First-principles data

DFT-PBEsol gives a neutral copper vacancy defect (3-fold site) in YScCu in No. 157 (calculated in a cell of 27 atoms) an electronic DOS in a window of about ±0.4 eV centered on the Fermi energy of 0.980 states/eV per atom.

mBEEF predicts that Ge<sub>5</sub>Se<sub>6</sub> in No. 12 has an electronic DOS in a window of about ±0.4 eV centered on the Fermi energy of 0.394 states/eV per atom.